Computed values

crystal & space group & case & theory & remark & result & measured \\
\hline
Pt2Rh5 & I4/mmm, #139 & (1 0 0) face, 4.0 Å thick layer & GGA-PBEsol & - & surface energy 2.70 J/m2 & - \\
Br2Li4NNa & R-3m, #166 & (11-20) face, 3.8 Å thick layer & r²SCAN+D3(BJ)-ATM & - & electron affinity 1.76 eV & - \\
RbBrCl2 & P63/mmc & Se substituting for Br, 1 in 8 & SCAN+rVV10 & - & net spin moment of the cell 1 μB; largest spin moment on one atom 0.509 μB & - \\
AgCo2Cu & I4/mmm, #139 & - & PBEsol+DMFT & - & largest lasting moment of a d shell in the paramagnet 1.520 μB; largest instantaneous moment of a d shell 1.816 μB & - \\
Al9Ir3Mo4Pt3W5 & P1, #1 & - & GGA-PBEsol & - & energy of mixing from Mo3IrPtAl3 and W3IrPtAl3 in the P3 structure -0.534 meV/atom & - \\
CCsNSe & Pnma, #62 & (0 1 0) face, 9.5 Å thick layer & HSE & - & calculated band gap 4.66 eV & - \\
epsilon-Cu3Sn & Pmmn, #59 & (0 0 1) face, 4.8 Å thick layer & HSEsol & doubtful & density of states within about 0.2 eV of the Fermi level 0.239 states/eV per atom & - \\
CaO4Y & Cm, #8 & phosphorus incorporated on the oxygen sublattice (site 2 of 4), dopant: P, 6.25% & HSE12s & - & density of states within about 0.4 eV of the Fermi level 0.214 states/eV per atom & - \\
Sc3Mn2PdGe3 & Amm2 & - & HSE03 & not the ground state & net magnetic moment 0.88 μB/atom & - \\
fluorite calcium fluoride & - & lead incorporated on the calcium sublattice, 1 out of 16 & WC & - & calculated widest gap near the Fermi level 5.997 eV; calculated gap between filled and empty levels 5.997 eV & undoped CaF2 (Fm-3m): band gap = 11.8 eV (indirect) \\
Ti3Pt3GeSi2 & Imm2 & neutral Ti vacancy (site 2 of 2), 36-atom cell, from the pure elements & SevenNet-l3i5 (machine-learned potential) & - & formation energy 2.83 eV & - \\
CdMgS2 & R3m, #160 & (11-20) face, 6.1 Å thick layer & r²SCAN+D3(BJ)-ATM & - & electron affinity 3.42 eV & - \\
Fe4MnSi7 & C2/m, #12 & two solute atoms far from each other & PBEsol+SOC & doubtful: it includes the strain energy of another functional's geometry & interaction energy of the pair (negative for attraction) -0.245 eV & - \\
BeZnS2 & Pna21 & Sb substituting for Zn, 1 in 8 & GGA-PBEsol & - & substitution energy 3.67 eV & - \\
MoNi3 & Pm-3n, #223 & neutral molybdenum vacancy, 32-atom supercell & HSE & - & calculated gap between filled and empty levels 0.000 eV & - \\
Ag2B2SSe3 & C2, #5 & (1 0 0) face, 9.0 Å thick layer & HSE & - & calculated smallest direct gap 2.647 eV & - \\
As5In6P & R3, #146 & - & HSE & - & calculated widest gap near the Fermi level 0.643 eV; calculated gap between filled and empty levels 0.643 eV & - \\
2H-niobium disulphide & - & rhenium incorporated on the niobium sublattice, dopant: Re, 12.5% & GFN1-xTB (tight binding) & doubtful: it relaxed to a cell whose proportions differ from the given one's by over 8% & density of states within about 0.4 eV of the Fermi level 0.844 states/eV per atom & - \\
Cu3Ge2Sr & C2/m, #12 & (1 1 0) face, 11.6 Å thick layer & WC & - & density of states within about 0.2 eV of the Fermi level 0.472 states/eV per atom & - \\
As2CoZr6 & P31m, #157 & - & r²SCAN & - & density of states within about 0.4 eV of the Fermi level 0.803 states/eV per atom & - \\
Ag4AuPd & C2/m, #12 & (0 1 0) face, 8.1 Å thick layer & r²SCAN & - & work function 4.41 eV & - \\
Al3PtRhRu & Amm2, #38 & - & PET-OMAD-S (machine-learned potential) & - & lowest optical phonon at the zone centre (negative if imaginary) 112.2 cm⁻¹ & - \\
Co3CuPt4 & P4/mmm, #123 & (1 1 0) face, 9.5 Å thick layer & r²SCAN+rVV10 & - & density of states within about 0.2 eV of the Fermi level 0.721 states/eV per atom; spin polarisation near the Fermi level -52.72 %; largest spin moment on one atom 2.266 μB & - \\
Sc2CS & P63/mmc & As substituting for S, 1 in 8 & r²SCAN & - & density of states within about 0.4 eV of the Fermi level 0.139 states/eV per atom & - \\